When AgCu3In2 [P1] is calculated with DFT-r2SCAN (remark: doubtful: the cell and its end members may not have kept one structure), the mixing energy relative to Ag2In and Cu2In in the C2/c structure is -1.356 meV per atom.